Simulation summary

| formula | case | method | remark | lattice thermal conductivity at 200 K [W/(m K)] | lattice thermal conductivity at 400 K [W/(m K)] | lattice thermal conductivity at 600 K [W/(m K)] |
|---|---|---|---|---|---|---|
| zinc blende AlP | P-site B, neutral defect with 2 unpaired electrons, concentration 1 × 10²⁰ cm⁻³ | r²SCAN + T-matrix and Boltzmann transport | this method missed its lab check; leaves out scattering by the defect's spin or reorientation; rough, as its electronic state depends on the k-points | 63.1 | 37.6 | 27.1 |
| Si | Mn at a substitutional site, charge state +1, 2 unpaired electrons, free-carrier scattering neglected, defect concentration 1 × 10²⁰ cm⁻³ | r²SCAN + T-matrix and Boltzmann transport | this method missed its lab check on dopants that give free carriers; leaves out scattering by the defect's spin or reorientation | 111 | 60.0 | 42.5 |